Calculated properties

Task: estimate the r2SCAN with half a core hole result for an O atom (of a hydroxyl; neighbours Zn at 2.00 Å (which has 4 O), Zn at 2.11 Å (4 O), Zn at 2.14 Å (4 O); H at 0.972 Å; 0.97 Å from the defect) at interstitial H (charge +1; as a hydroxyl; nearest metals Zn at 2.4 Å, Zn at 2.5 Å, Zn at 2.5 Å, Zn at 2.6 Å and Zn at 2.6 Å) in amorphous Ga-Zn oxide (Ga:Zn = 1:5) (1 eV broadening, energy scale calibrated to ZnO's measured peak) (remark: such values missed their lab check; a learned potential made the glass).
Answer: onset of the O K-edge absorption (where the cross-section reaches 0.25 Mb) 533.93 eV, centroid of the O K-edge absorption (over 528 to 548 eV) 540.00 eV, peak energy of the O K-edge absorption (1st of 2 peaks) 536.7 eV and peak energy of the O K-edge absorption (2nd of 2 peaks) 539.1 eV

Q: What does r2SCAN with half a core hole give for an O atom (neighbours Ga at 2.00 Å (which has 6 O), In at 2.14 Å (6 O), In at 2.19 Å (6 O), In at 2.25 Å (5 O)) in In-Ga-Zn oxide (amorphous, 5:1:3 metal atomic ratio) (sample 6, generated by quenching, no defect introduced, smeared by 1 eV, energy axis anchored to the peak position measured for ZnO) (remark: such values missed their lab check; a learned potential made the glass)?
A: The onset of the O K-edge absorption (where the cross-section reaches 0.25 Mb) is 531.71 eV, the centroid of the O K-edge absorption (over 528 to 548 eV) is 538.92 eV, the peak energy of the O K-edge absorption (1st of 5 peaks) is 533.4 eV, the peak energy of the O K-edge absorption (2nd of 5 peaks) is 535.5 eV, the peak energy of the O K-edge absorption (3rd of 5 peaks) is 537.9 eV and the peak energy of the O K-edge absorption (4th of 5 peaks) is 540.6 eV.

Task: estimate the r2SCAN with a full core hole result for an O atom (of a hydroxyl; neighbours Ga at 1.96 Å (which has 5 O), Ga at 2.09 Å (5 O), In at 2.19 Å (6 O); H at 0.989 Å; 0.99 Å from the defect) at interstitial H (charge +1; as a hydroxyl; nearest metals Ga at 2.6 Å, Ga at 2.6 Å, In at 2.7 Å, Zn at 2.8 Å and Ga at 2.8 Å) in In-Ga-Zn oxide (amorphous, 2:3:1 metal atomic ratio) (convolved with a 1 eV broadening function, energies calibrated on the observed peak of ZnO) (remark: such values missed their lab check; a learned potential made the glass; includes a lasting rearrangement of the glass).
Answer: onset of the O K-edge absorption (where the cross-section reaches 0.25 Mb) 533.98 eV, centroid of the O K-edge absorption (over 528 to 548 eV) 540.13 eV, peak energy of the O K-edge absorption (1st of 3 peaks) 535.5 eV, peak energy of the O K-edge absorption (2nd of 3 peaks) 537.8 eV and peak energy of the O K-edge absorption (3rd of 3 peaks) 541.4 eV

Task: estimate the r2SCAN with a full core hole result for an O atom (of a hydroxyl; neighbours Ga at 1.93 Å (which has 5 O), In at 2.23 Å (6 O); H at 0.987 Å; 0.99 Å from the defect) at interstitial H (charge +1; as a hydroxyl; nearest metals Ga at 2.4 Å, In at 2.6 Å, Ga at 2.7 Å, Ga at 3.1 Å and Ga at 3.2 Å) in In-Ga-Zn oxide (amorphous, 3:2:1 metal atomic ratio) (convolved with a 1 eV broadening function, energies calibrated on the observed peak of ZnO) (remark: such values missed their lab check; a learned potential made the glass; includes a lasting rearrangement of the glass).
Answer: onset of the O K-edge absorption (where the cross-section reaches 0.25 Mb) 533.51 eV, centroid of the O K-edge absorption (over 528 to 548 eV) 539.28 eV, peak energy of the O K-edge absorption (1st of 3 peaks) 536.1 eV, peak energy of the O K-edge absorption (2nd of 3 peaks) 538.6 eV and peak energy of the O K-edge absorption (3rd of 3 peaks) 544.5 eV

Q: What does LAK with a full core hole on r2SCAN geometries give for the mean spectrum of 8 random O atoms in In-Ga-Zn oxide (amorphous, 2:1:2 metal atomic ratio) (sample 7, generated by quenching, no defect introduced, smeared by 1 eV, energy axis anchored to the peak position measured for ZnO) (remark: such values missed their lab check; a learned potential made the glass)?
A: The onset of the O K-edge absorption (where the cross-section reaches 0.25 Mb) is 531.83 eV, the centroid of the O K-edge absorption (over 528 to 548 eV) is 538.49 eV, the peak energy of the O K-edge absorption (1st of 2 peaks) is 535.0 eV and the peak energy of the O K-edge absorption (2nd of 2 peaks) is 538.7 eV.

Task: estimate the r2SCAN with half a core hole result for an O atom (neighbours Zn at 1.92 Å (which has 4 O), Zn at 2.08 Å (4 O), In at 2.16 Å (5 O), In at 2.28 Å (5 O); 3.24 Å from the defect) at an O vacancy (charge +2; the missing O was bonded to 1 In, 1 Ga and 1 Zn; nearest metals In at 2.6 Å, Zn at 2.7 Å, Zn at 2.8 Å, Ga at 2.9 Å and In at 3.1 Å) in amorphous InGaZnO$_{4}$ generated with a cooling rate of 270 K/ps (convolved with a 1 eV broadening function, energies calibrated on the observed peak of ZnO) (remark: such values missed their lab check; a learned potential made the glass; includes a lasting rearrangement of the glass).
Answer: onset of the O K-edge absorption (where the cross-section reaches 0.25 Mb) 531.47 eV, centroid of the O K-edge absorption (over 528 to 548 eV) 538.60 eV, peak energy of the O K-edge absorption (1st of 4 peaks) 534.9 eV, peak energy of the O K-edge absorption (2nd of 4 peaks) 537.6 eV, peak energy of the O K-edge absorption (3rd of 4 peaks) 542.7 eV and peak energy of the O K-edge absorption (4th of 4 peaks) 545.7 eV

Task: estimate the r2SCAN with a full core hole result for an O atom (neighbours In at 2.02 Å (which has 5 O), In at 2.05 Å (5 O), In at 2.19 Å (6 O); 2.14 Å from the defect) at an O vacancy (charge +2; the missing O was bonded to 4 In; nearest metals In at 2.3 Å, In at 2.3 Å, In at 2.5 Å, In at 2.7 Å and Ga at 3.8 Å) in amorphous In-Ga oxide (In:Ga = 2:1) (1 eV broadening, energy scale calibrated to ZnO's measured peak) (remark: such values missed their lab check; a learned potential made the glass).
Answer: onset of the O K-edge absorption (where the cross-section reaches 0.25 Mb) 531.31 eV, centroid of the O K-edge absorption (over 528 to 548 eV) 538.43 eV, peak energy of the O K-edge absorption (1st of 3 peaks) 533.2 eV, peak energy of the O K-edge absorption (2nd of 3 peaks) 538.6 eV and peak energy of the O K-edge absorption (3rd of 3 peaks) 541.6 eV

Q: What does r2SCAN with half a core hole give for a hydroxyl's O at interstitial H (charge +1) in In-Ga-Zn oxide (amorphous, 1:1:4 metal atomic ratio) (remark: such values missed their lab check; a learned potential made the glass; most sites include a lasting rearrangement of the glass)?
A: The onset of the O K-edge absorption (where the cross-section reaches 0.25 Mb, with 1 eV broadening, calibrated to ZnO's measured peak, mean over the 5 sites where it's bonded to 3 Zn) is 533.73 eV, the centroid of the O K-edge absorption (over 528 to 548 eV, with 1 eV broadening, calibrated to ZnO's measured peak, mean over 23 sites) is 540.19 eV, the centroid of the O K-edge absorption (over 528 to 548 eV, with 1 eV broadening, calibrated to ZnO's measured peak, lowest of 23 sites) is 539.80 eV, the centroid of the O K-edge absorption (over 528 to 548 eV, with 1 eV broadening, calibrated to ZnO's measured peak, highest of 23 sites) is 540.62 eV, the scatter (1σ) of the centroid of the O K-edge absorption (over 23 sites) is 0.24 eV and the centroid of the O K-edge absorption (over 528 to 548 eV, with 1 eV broadening, calibrated to ZnO's measured peak, mean over the 4 sites where it's bonded to 1 Ga and 2 Zn) is 540.35 eV.

Q: What does LAK with a full core hole on r2SCAN geometries give for an O atom (neighbours Ga at 1.79 Å (which has 4 O), Ga at 1.84 Å (5 O), Ga at 2.08 Å (6 O)) in In-Ga-Zn oxide (amorphous, 1:4:1 metal atomic ratio) (sample 1, generated by quenching, no defect introduced, smeared by 1 eV, energy axis anchored to the peak position measured for ZnO) (remark: such values missed their lab check; a learned potential made the glass)?
A: The onset of the O K-edge absorption (where the cross-section reaches 0.25 Mb) is 532.64 eV, the centroid of the O K-edge absorption (over 528 to 548 eV) is 538.99 eV, the peak energy of the O K-edge absorption (1st of 3 peaks) is 534.7 eV, the peak energy of the O K-edge absorption (2nd of 3 peaks) is 539.0 eV and the peak energy of the O K-edge absorption (3rd of 3 peaks) is 543.9 eV.

Q: What does r2SCAN with a full core hole give for an O atom (neighbours Zn at 2.02 Å (which has 5 O), Zn at 2.06 Å (4 O), In at 2.38 Å (6 O), In at 2.41 Å (6 O), In at 2.42 Å (6 O)) in amorphous ternary oxide containing indium and zinc in a mole ratio of 1 to 2 (sample 4, generated by quenching, no defect introduced, smeared by 1 eV, energy axis anchored to the peak position measured for ZnO) (remark: such values missed their lab check; a learned potential made the glass)?
A: The onset of the O K-edge absorption (where the cross-section reaches 0.25 Mb) is 531.66 eV, the centroid of the O K-edge absorption (over 528 to 548 eV) is 537.88 eV, the peak energy of the O K-edge absorption (1st of 2 peaks) is 533.8 eV and the peak energy of the O K-edge absorption (2nd of 2 peaks) is 537.8 eV.

Q: What does LAK with a full core hole on r2SCAN geometries give for an O atom (neighbours Ga at 1.85 Å (which has 4 O), Ga at 1.94 Å (5 O), In at 2.20 Å (6 O)) in amorphous In-Ga-Zn oxide (In:Ga:Zn = 1:2:1) (defect-free, quenched sample 6, 1 eV broadening, energy scale calibrated to ZnO's measured peak) (remark: such values missed their lab check; a learned potential made the glass)?
A: The onset of the O K-edge absorption (where the cross-section reaches 0.25 Mb) is 531.90 eV, the centroid of the O K-edge absorption (over 528 to 548 eV) is 538.77 eV, the peak energy of the O K-edge absorption (1st of 4 peaks) is 534.2 eV, the peak energy of the O K-edge absorption (2nd of 4 peaks) is 538.4 eV, the peak energy of the O K-edge absorption (3rd of 4 peaks) is 541.1 eV and the peak energy of the O K-edge absorption (4th of 4 peaks) is 546.1 eV.

Task: estimate the LAK with a full core hole on r2SCAN geometries result for an O atom (neighbours Ga at 1.83 Å (which has 4 O), Zn at 1.99 Å (4 O), Zn at 2.12 Å (4 O), Zn at 2.13 Å (5 O)) in amorphous ternary oxide containing gallium and zinc in a mole ratio of 1 to 2 (sample 2, generated by quenching, no defect introduced, smeared by 1 eV, energy axis anchored to the peak position measured for ZnO) (remark: such values missed their lab check; a learned potential made the glass).
Answer: onset of the O K-edge absorption (where the cross-section reaches 0.25 Mb) 532.06 eV, centroid of the O K-edge absorption (over 528 to 548 eV) 538.64 eV, peak energy of the O K-edge absorption (1st of 3 peaks) 534.1 eV, peak energy of the O K-edge absorption (2nd of 3 peaks) 537.4 eV and peak energy of the O K-edge absorption (3rd of 3 peaks) 543.1 eV

Q: What does r2SCAN with half a core hole give for an O atom (neighbours Ga at 1.86 Å (which has 4 O), Ga at 1.94 Å (3 O), Zn at 1.94 Å (4 O); 3.08 Å from the defect) at an O vacancy (charge 0; the missing O was bonded to 1 Ga and 2 Zn; nearest metals Ga at 1.4 Å, Zn at 1.6 Å, Zn at 2.2 Å, Ga at 3.1 Å and Ga at 3.5 Å) in amorphous ternary oxide containing gallium and zinc in a mole ratio of 1 to 1 (convolved with a 1 eV broadening function, energies calibrated on the observed peak of ZnO) (remark: such values missed their lab check; a learned potential made the glass)?
A: The onset of the O K-edge absorption (where the cross-section reaches 0.25 Mb) is 532.12 eV, the centroid of the O K-edge absorption (over 528 to 548 eV) is 538.82 eV, the peak energy of the O K-edge absorption (1st of 2 peaks) is 534.1 eV and the peak energy of the O K-edge absorption (2nd of 2 peaks) is 538.0 eV.

Task: estimate the LAK with a full core hole on r2SCAN geometries result for an O atom (neighbours Ga at 1.86 Å (which has 5 O), Ga at 1.90 Å (5 O), Zn at 2.00 Å (5 O)) in amorphous Ga-Zn oxide (Ga:Zn = 2:1) (defect-free, quenched sample 1, 1 eV broadening, energy scale calibrated to ZnO's measured peak) (remark: such values missed their lab check; a learned potential made the glass).
Answer: onset of the O K-edge absorption (where the cross-section reaches 0.25 Mb) 532.35 eV, centroid of the O K-edge absorption (over 528 to 548 eV) 538.69 eV, peak energy of the O K-edge absorption (1st of 2 peaks) 534.2 eV and peak energy of the O K-edge absorption (2nd of 2 peaks) 538.8 eV

Q: What does r2SCAN with a full core hole give for the mean spectrum of 56 random O atoms in In-Ga-Zn oxide (amorphous, 10:1:1 metal atomic ratio) (pristine, broadened by 1 eV, energies aligned to the experimental peak of ZnO) (remark: such values missed their lab check; a learned potential made the glass)?
A: The onset of the O K-edge absorption (where the cross-section reaches 0.25 Mb) is 531.45 eV, the centroid of the O K-edge absorption (over 528 to 548 eV) is 538.31 eV, the peak energy of the O K-edge absorption (1st of 2 peaks) is 533.4 eV and the peak energy of the O K-edge absorption (2nd of 2 peaks) is 538.1 eV.

Task: estimate the r2SCAN with a full core hole result for an O atom (neighbours Zn at 1.96 Å (which has 4 O), In at 2.02 Å (5 O), In at 2.08 Å (5 O)) in amorphous In-Ga-Zn oxide (In:Ga:Zn = 4:2:3) (defect-free, quenched sample 5, 1 eV broadening, energy scale calibrated to ZnO's measured peak) (remark: such values missed their lab check; a learned potential made the glass).
Answer: onset of the O K-edge absorption (where the cross-section reaches 0.25 Mb) 530.87 eV, centroid of the O K-edge absorption (over 528 to 548 eV) 538.49 eV, peak energy of the O K-edge absorption (1st of 4 peaks) 532.8 eV, peak energy of the O K-edge absorption (2nd of 4 peaks) 534.9 eV, peak energy of the O K-edge absorption (3rd of 4 peaks) 537.3 eV and peak energy of the O K-edge absorption (4th of 4 peaks) 540.5 eV

Task: estimate the r2SCAN with a full core hole result for an O atom (neighbours Zn at 1.89 Å (which has 3 O), Zn at 1.96 Å (4 O), Zn at 2.00 Å (4 O), Zn at 2.10 Å (4 O); 2.46 Å from the defect) at an O vacancy (charge +2; the missing O was bonded to 1 In, 1 Ga and 2 Zn; nearest metals Ga at 1.9 Å, Zn at 2.3 Å, Zn at 2.3 Å, In at 2.8 Å and Zn at 3.4 Å) in In-Ga-Zn oxide (amorphous, 1:3:2 metal atomic ratio) (convolved with a 1 eV broadening function, energies calibrated on the observed peak of ZnO) (remark: such values missed their lab check; a learned potential made the glass).
Answer: onset of the O K-edge absorption (where the cross-section reaches 0.25 Mb) 532.04 eV, centroid of the O K-edge absorption (over 528 to 548 eV) 538.61 eV, peak energy of the O K-edge absorption (1st of 4 peaks) 533.6 eV, peak energy of the O K-edge absorption (2nd of 4 peaks) 536.4 eV, peak energy of the O K-edge absorption (3rd of 4 peaks) 541.9 eV and peak energy of the O K-edge absorption (4th of 4 peaks) 546.8 eV

Task: estimate the r2SCAN with a full core hole result for an O atom (neighbours In at 2.07 Å (which has 6 O), In at 2.16 Å (6 O), In at 2.23 Å (6 O), In at 2.41 Å (6 O)) in amorphous In-Ga-Zn oxide (In:Ga:Zn = 4:1:1) (defect-free, quenched sample 7, 1 eV broadening, energy scale calibrated to ZnO's measured peak) (remark: such values missed their lab check; a learned potential made the glass).
Answer: onset of the O K-edge absorption (where the cross-section reaches 0.25 Mb) 531.39 eV, centroid of the O K-edge absorption (over 528 to 548 eV) 538.34 eV, peak energy of the O K-edge absorption (1st of 4 peaks) 533.0 eV, peak energy of the O K-edge absorption (2nd of 4 peaks) 535.3 eV, peak energy of the O K-edge absorption (3rd of 4 peaks) 537.8 eV and peak energy of the O K-edge absorption (4th of 4 peaks) 539.5 eV

Q: What does LAK with a full core hole on r2SCAN geometries give for an O atom (of a hydroxyl; neighbours Ga at 1.89 Å (which has 4 O), Ga at 2.00 Å (5 O); H at 0.967 Å; 0.97 Å from the defect) at interstitial H (charge +1; as a hydroxyl; nearest metals Ga at 2.5 Å, Ga at 2.5 Å, Ga at 2.7 Å, Ga at 2.8 Å and Ga at 3.1 Å) in amorphous ternary oxide containing indium and gallium in a mole ratio of 1 to 5 (convolved with a 1 eV broadening function, energies calibrated on the observed peak of ZnO) (remark: such values missed their lab check; a learned potential made the glass)?
A: The onset of the O K-edge absorption (where the cross-section reaches 0.25 Mb) is 533.74 eV, the centroid of the O K-edge absorption (over 528 to 548 eV) is 539.76 eV, the peak energy of the O K-edge absorption (1st of 4 peaks) is 535.8 eV, the peak energy of the O K-edge absorption (2nd of 4 peaks) is 540.6 eV, the peak energy of the O K-edge absorption (3rd of 4 peaks) is 543.2 eV and the peak energy of the O K-edge absorption (4th of 4 peaks) is 546.0 eV.

Task: estimate the r2SCAN with a full core hole result for an O atom (neighbours Ga at 1.92 Å (which has 6 O), In at 2.03 Å (4 O), In at 2.20 Å (6 O); 3.03 Å from the defect) at an O vacancy (charge 0; the missing O was bonded to 1 In and 2 Ga; nearest metals In at 1.3 Å, Ga at 1.6 Å, In at 3.5 Å, Ga at 3.5 Å and Ga at 3.5 Å) in amorphous ternary oxide containing indium and gallium in a mole ratio of 1 to 1 (convolved with a 1 eV broadening function, energies calibrated on the observed peak of ZnO) (remark: such values missed their lab check; a learned potential made the glass; includes a lasting rearrangement of the glass).
Answer: onset of the O K-edge absorption (where the cross-section reaches 0.25 Mb) 530.48 eV, centroid of the O K-edge absorption (over 528 to 548 eV) 538.42 eV, peak energy of the O K-edge absorption (1st of 4 peaks) 531.1 eV, peak energy of the O K-edge absorption (2nd of 4 peaks) 534.0 eV, peak energy of the O K-edge absorption (3rd of 4 peaks) 540.7 eV and peak energy of the O K-edge absorption (4th of 4 peaks) 543.8 eV

Task: estimate the r2SCAN with half a core hole result for an O atom (neighbours In at 2.07 Å (which has 5 O), In at 2.23 Å (6 O), In at 2.27 Å (6 O), In at 2.39 Å (5 O); 2.26 Å from the defect) at an O vacancy (charge +2; the missing O was bonded to 3 In and 1 Ga; nearest metals In at 2.2 Å, In at 2.3 Å, Ga at 2.4 Å, In at 2.5 Å and In at 3.3 Å) in amorphous In-Ga-Zn oxide (In:Ga:Zn = 2:1:1) (1 eV broadening, energy scale calibrated to ZnO's measured peak) (remark: such values missed their lab check; a learned potential made the glass).
Answer: onset of the O K-edge absorption (where the cross-section reaches 0.25 Mb) 531.02 eV, centroid of the O K-edge absorption (over 528 to 548 eV) 538.17 eV, peak energy of the O K-edge absorption (1st of 2 peaks) 532.9 eV and peak energy of the O K-edge absorption (2nd of 2 peaks) 541.3 eV

Task: estimate the LAK with a full core hole on r2SCAN geometries result for an O atom (neighbours Zn at 1.95 Å (which has 4 O), In at 2.06 Å (5 O), In at 2.13 Å (6 O)) in amorphous ternary oxide containing indium and zinc in a mole ratio of 5 to 1 (sample 2, generated by quenching, no defect introduced, smeared by 1 eV, energy axis anchored to the peak position measured for ZnO) (remark: such values missed their lab check; a learned potential made the glass).
Answer: onset of the O K-edge absorption (where the cross-section reaches 0.25 Mb) 531.00 eV, centroid of the O K-edge absorption (over 528 to 548 eV) 538.49 eV, peak energy of the O K-edge absorption (1st of 3 peaks) 532.4 eV, peak energy of the O K-edge absorption (2nd of 3 peaks) 534.5 eV and peak energy of the O K-edge absorption (3rd of 3 peaks) 538.1 eV

Q: What does r2SCAN with a full core hole give for an O atom (neighbours Zn at 1.97 Å (which has 4 O), In at 2.03 Å (5 O), In at 2.13 Å (6 O)) in In-Ga-Zn oxide (amorphous, 2:1:3 metal atomic ratio) (sample 6, generated by quenching, no defect introduced, smeared by 1 eV, energy axis anchored to the peak position measured for ZnO) (remark: such values missed their lab check; a learned potential made the glass)?
A: The onset of the O K-edge absorption (where the cross-section reaches 0.25 Mb) is 531.23 eV, the centroid of the O K-edge absorption (over 528 to 548 eV) is 538.41 eV, the peak energy of the O K-edge absorption (1st of 2 peaks) is 533.9 eV and the peak energy of the O K-edge absorption (2nd of 2 peaks) is 539.3 eV.

Q: What does r2SCAN with half a core hole give for an O atom (of a hydroxyl; neighbours Ga at 1.91 Å (which has 5 O), Ga at 1.91 Å (6 O); H at 0.971 Å; 0.97 Å from the defect) at interstitial H (charge +1; as a hydroxyl; nearest metals Ga at 2.3 Å, Ga at 2.4 Å, Ga at 2.7 Å, Ga at 2.9 Å and Ga at 3.1 Å) in amorphous ternary oxide containing gallium and zinc in a mole ratio of 5 to 1 (convolved with a 1 eV broadening function, energies calibrated on the observed peak of ZnO) (remark: such values missed their lab check; a learned potential made the glass)?
A: The onset of the O K-edge absorption (where the cross-section reaches 0.25 Mb) is 534.84 eV, the centroid of the O K-edge absorption (over 528 to 548 eV) is 540.78 eV, the peak energy of the O K-edge absorption (1st of 2 peaks) is 537.4 eV and the peak energy of the O K-edge absorption (2nd of 2 peaks) is 541.0 eV.

Task: estimate the r2SCAN with half a core hole result for an O atom (neighbours In at 2.16 Å (which has 6 O), In at 2.17 Å (6 O), In at 2.29 Å (6 O), In at 2.32 Å (6 O), In at 2.53 Å (6 O)) in amorphous-phase In$_{2}$O$_{3}$ (sample 5, generated by quenching, no defect introduced, smeared by 1 eV, energy axis anchored to the peak position measured for ZnO) (remark: such values missed their lab check; a learned potential made the glass).
Answer: onset of the O K-edge absorption (where the cross-section reaches 0.25 Mb) 531.46 eV, centroid of the O K-edge absorption (over 528 to 548 eV) 538.42 eV, peak energy of the O K-edge absorption (1st of 2 peaks) 533.6 eV and peak energy of the O K-edge absorption (2nd of 2 peaks) 538.9 eV

Q: What does LAK with a full core hole on r2SCAN geometries give for an O atom (neighbours In at 2.14 Å (which has 5 O), In at 2.19 Å (5 O), In at 2.24 Å (6 O), In at 2.28 Å (6 O)) in amorphous ternary oxide containing indium and zinc in a mole ratio of 2 to 1 (sample 1, generated by quenching, no defect introduced, smeared by 1 eV, energy axis anchored to the peak position measured for ZnO) (remark: such values missed their lab check; a learned potential made the glass)?
A: The onset of the O K-edge absorption (where the cross-section reaches 0.25 Mb) is 531.65 eV, the centroid of the O K-edge absorption (over 528 to 548 eV) is 538.06 eV, the peak energy of the O K-edge absorption (1st of 4 peaks) is 534.1 eV, the peak energy of the O K-edge absorption (2nd of 4 peaks) is 536.9 eV, the peak energy of the O K-edge absorption (3rd of 4 peaks) is 540.8 eV and the peak energy of the O K-edge absorption (4th of 4 peaks) is 542.6 eV.

Q: What does r2SCAN with half a core hole give for an O atom (neighbours Zn at 1.92 Å (which has 4 O), Zn at 1.97 Å (4 O), Zn at 2.01 Å (4 O), In at 2.29 Å (6 O)) in In-Ga-Zn oxide (amorphous, 1:1:2 metal atomic ratio) (sample 6, generated by quenching, no defect introduced, smeared by 1 eV, energy axis anchored to the peak position measured for ZnO) (remark: such values missed their lab check; a learned potential made the glass)?
A: The onset of the O K-edge absorption (where the cross-section reaches 0.25 Mb) is 531.85 eV, the centroid of the O K-edge absorption (over 528 to 548 eV) is 538.95 eV, the peak energy of the O K-edge absorption (1st of 2 peaks) is 535.0 eV and the peak energy of the O K-edge absorption (2nd of 2 peaks) is 543.3 eV.

Task: estimate the r2SCAN with half a core hole result for the O atom (of those within 4 Å) whose 1s level changes most at an O vacancy (charge +2) in amorphous ternary oxide containing indium and gallium in a mole ratio of 1 to 2 (remark: such values missed their lab check; a learned potential made the glass; some sites include a lasting rearrangement of the glass).
Answer: onset of the O K-edge absorption (where the cross-section reaches 0.25 Mb, with 1 eV broadening, calibrated to ZnO's measured peak, mean over 37 sites) 532.24 eV, onset of the O K-edge absorption (where the cross-section reaches 0.25 Mb, with 1 eV broadening, calibrated to ZnO's measured peak, lowest of 37 sites) 530.62 eV, onset of the O K-edge absorption (where the cross-section reaches 0.25 Mb, with 1 eV broadening, calibrated to ZnO's measured peak, highest of 37 sites) 533.34 eV, scatter (1σ) of the onset of the O K-edge absorption (over 37 sites) 0.61 eV, onset of the O K-edge absorption (where the cross-section reaches 0.25 Mb, with 1 eV broadening, calibrated to ZnO's measured peak, mean over the 8 sites where it's bonded to 3 Ga) 532.97 eV and onset of the O K-edge absorption (where the cross-section reaches 0.25 Mb, with 1 eV broadening, calibrated to ZnO's measured peak, mean over the 5 sites where it's bonded to 2 In and 1 Ga) 531.32 eV

Q: What does LAK with a full core hole on r2SCAN geometries give for an O atom (of a hydroxyl; neighbours Zn at 2.06 Å (which has 4 O), Zn at 2.07 Å (4 O), Zn at 2.09 Å (4 O); H at 0.970 Å; 0.97 Å from the defect) at interstitial H (charge +1; as a hydroxyl; nearest metals Zn at 2.4 Å, Zn at 2.5 Å, Zn at 2.5 Å, Zn at 2.6 Å and Zn at 2.7 Å) in amorphous ternary oxide containing indium and zinc in a mole ratio of 1 to 5 (convolved with a 1 eV broadening function, energies calibrated on the observed peak of ZnO) (remark: such values missed their lab check; a learned potential made the glass; includes a lasting rearrangement of the glass)?
A: The onset of the O K-edge absorption (where the cross-section reaches 0.25 Mb) is 533.04 eV, the centroid of the O K-edge absorption (over 528 to 548 eV) is 539.10 eV, the peak energy of the O K-edge absorption (1st of 2 peaks) is 536.3 eV and the peak energy of the O K-edge absorption (2nd of 2 peaks) is 543.0 eV.

Q: What does r2SCAN with half a core hole give for an O atom (of a hydroxyl; neighbours Ga at 1.86 Å (which has 5 O), In at 2.11 Å (6 O); H at 1.015 Å; 1.01 Å from the defect) at interstitial H (charge +1; as a hydroxyl; nearest metals Ga at 2.3 Å, In at 2.7 Å, In at 2.7 Å, In at 2.9 Å and In at 2.9 Å) in In-Ga-Zn oxide (amorphous, 3:1:2 metal atomic ratio) (convolved with a 1 eV broadening function, energies calibrated on the observed peak of ZnO) (remark: such values missed their lab check; a learned potential made the glass; includes a lasting rearrangement of the glass)?
A: The onset of the O K-edge absorption (where the cross-section reaches 0.25 Mb) is 533.35 eV, the centroid of the O K-edge absorption (over 528 to 548 eV) is 540.86 eV, the peak energy of the O K-edge absorption (1st of 2 peaks) is 541.7 eV and the peak energy of the O K-edge absorption (2nd of 2 peaks) is 545.5 eV.